Calculated properties

gaseous TiPh(OMe)3⁻, doublet, anion of: trimethoxo(phenyl)titanium / ωB97X-D3(BJ) / minimum Hirshfeld α − β electron population of a single OMe ligand 0.01 / maximum Hirshfeld spin on an individual OCH₃ fragment 0.04